We ran DFT (r2SCAN) on interstitial N next to a vacancy of Al in Ni2Al3 [P-3m1] (vacancy on the 2d Al site) (remark: not checked against measurements; a lower pair with a displaced host atom isn't counted; only metastable, as the same atoms are lower as a pair) and found that its formation energy relative to the most stable N site in the extreme Ni-rich limit, where a native defect has zero formation energy is 2.23 eV, its formation energy relative to the most stable N site in the extreme Al-rich limit, where a native defect has zero formation energy is 3.75 eV and its formation energy relative to the most stable N site, at the midpoint of the chemical potential range is 2.93 eV. We ran DFT-PBEsol on interstitial nitrogen (N_i) in Pd2Al3 [No. 164] (having pushed one Pd off its site) (remark: not checked against measurements; a lower pair with a displaced host atom isn't counted) and found that its formation energy relative to the most stable N site in the extreme Pd-rich limit, where a native defect has zero formation energy is 0.00 eV, its formation energy relative to the most stable N site in the extreme Al-rich limit, where a native defect has zero formation energy is 0.57 eV and its formation energy relative to the most stable N site, at the midpoint of the chemical potential range is 0.12 eV. We ran RPBE on interstitial N next to a vacancy of Al in Al6Re [Cmcm] (vacancy on the 8e Al site, in a hole beside the vacant site) (remark: not checked against measurements) and found that its formation energy relative to the most stable N site in the extreme Al-rich limit, where a native defect has zero formation energy is 2.19 eV, its formation energy relative to the most stable N site in the extreme Re-rich limit, where a native defect has zero formation energy is 1.62 eV and its formation energy relative to the most stable N site, at the midpoint of the chemical potential range is 1.83 eV. When a defect pair of interstitial nitrogen and the calcium vacancy (N_i–V_Ca) in Al4Ca [No. 139] is calculated with RPBE (remark: not checked against measurements; probably only metastable against splitting into two defects), the formation energy relative to the most stable N site in the extreme Al-rich limit, where a native defect has zero formation energy is 0.13 eV, the formation energy relative to the most stable N site in the extreme Ca-rich limit, where a native defect has zero formation energy is 2.79 eV and the formation energy relative to the most stable N site, at the midpoint of the chemical potential range is 1.41 eV. When a defect pair of interstitial nitrogen and the aluminum vacancy (N_i–V_Al) in Al3Y [No. 194] (in a hole beside the vacant site) is calculated with DFT (r2SCAN) (remark: not checked against measurements), the formation energy relative to the most stable N site in the extreme Al-rich limit, where a native defect has zero formation energy is 1.91 eV, the formation energy relative to the most stable N site in the extreme Y-rich limit, where a native defect has zero formation energy is 0.73 eV and the formation energy relative to the most stable N site, at the midpoint of the chemical potential range is 1.32 eV. We ran RPBE on a defect pair of interstitial nitrogen and the lithium vacancy (N_i–V_Li) in Al3Li [No. 221] (remark: not checked against measurements; may not be converged with the cell's size) and found that its formation energy relative to the most stable N site in the extreme Al-rich limit, where a native defect has zero formation energy is 0.51 eV, its formation energy relative to the most stable N site in the extreme Li-rich limit, where a native defect has zero formation energy is 0.84 eV and its formation energy relative to the most stable N site, at the midpoint of the chemical potential range is 0.67 eV.